Calculated properties

Q: What does r2SCAN give for monoclinic Mg2ZnCdTe4 (#6)?
A: The mean electronic relative permittivity is 6.108 and the long-wavelength refractive index (mean over directions) is 2.471.